Computed values

With HSE06, we obtain for a phosphorus interstitial defect in cubic boron arsenide in F$\bar{4}$3m, no. 216 a P–B nearest-neighbour bond length for charge +1 of 1.76 Å, a P–B nearest-neighbour bond length for charge 0 of 1.79 Å and a P–B nearest-neighbour bond length for charge -1 of 1.85 Å.